Computed values

With r²SCAN, we obtain for Sn2GeSe3 (space group P3m1) a bulk elastic modulus of 31 GPa.
With GGA-PBEsol, we obtain for BaPd2Zn (space group R-3m) a bulk elastic modulus of 54 GPa.
Calculations on CaMgPtGe2 (space group I-4m2) with GGA-PBEsol yield a bulk elastic modulus of 85 GPa.
With GGA-PBEsol, we obtain for La2PtCuP2 (space group P-6m2) a bulk elastic modulus of 114 GPa.
With SevenNet-l3i5 (machine-learned potential), we obtain for Sc3HfAl2C2 (space group P3m1) a bulk elastic modulus of 92 GPa.
Calculations on CeAgO (space group P4/nmm) with GGA-PBEsol yield a bulk elastic modulus of 73 GPa.
With GGA-PBEsol, we obtain for Zn3Se2Te (space group Pmm2) a bulk elastic modulus of 59 GPa.
With AFQMC, we obtain for zinc-blende ZnTe (at 2 GPa) a bulk elastic modulus of 61 GPa. In the lab, ZnTe (cubic ZnS type, F-43m) at ambient pressure shows a bulk modulus of 51 GPa (mean cation polyhedral modulus, equals crystal's by symmetry).
Calculations on rock-salt BaSe (space group Fm-3m) with GGA-PBEsol yield a bulk elastic modulus of 40 GPa. In experiments on it, the bulk modulus is 43 GPa (high-pressure x-ray diffraction).
With MACE-MPA-0 (machine-learned potential), we obtain for K2HfRuO6 (space group Fm-3m) a bulk elastic modulus of 151 GPa.
With GGA-PBEsol, we obtain for Ca2HfZr3Ir4 (space group C222) a bulk elastic modulus of 129 GPa.
Calculations on Zr2Si (space group I4/mcm) with PET-OMAD-S (machine-learned potential) yield a bulk elastic modulus of 113 GPa.
With LDA+U, we obtain for BaSrZnTeO6 (space group F-43m) a bulk elastic modulus of 149 GPa.
With GGA-PBEsol, we obtain for Ta2W3C5 (space group Amm2) a bulk elastic modulus of 365 GPa.
Calculations on InAl4P5 (space group R3m) with GFN1-xTB (tight binding) yield a bulk elastic modulus of 69 GPa.
With MACE-MPA-0 (machine-learned potential), we obtain for TiRuCu2 (space group P4/mmm) a bulk elastic modulus of 192 GPa.
Calculations on Sn2AsPS6 (space group R3) with optB88-vdW yield a bulk elastic modulus of 26 GPa.
Calculations on LaRh2B2O (space group I4/mmm) with MACE-MPA-0 (machine-learned potential) yield a bulk elastic modulus of 193 GPa.
With PET-MAD-S 1.6 (machine-learned potential), we obtain for BaScCuTe3 (space group Cmcm) a bulk elastic modulus of 41 GPa.
Calculations on Be2CdZnTe4 (space group P3m1) with PBEsol+U yield a bulk elastic modulus of 50 GPa.
Calculations on LaYPt2B2N2 (space group P4mm) with PET-OMat-S (machine-learned potential) yield a bulk elastic modulus of 175 GPa.
With PET-MAD-S 1.6 (machine-learned potential), we obtain for ZnSiSbAs (space group I212121) a bulk elastic modulus of 60 GPa.
Calculations on CaNi2GaSi (space group I4mm) with PET-OMat-S (machine-learned potential) yield a bulk elastic modulus of 87 GPa.
Calculations on SnGe3Se4 (space group Cm) with LDA yield a bulk elastic modulus of 22 GPa.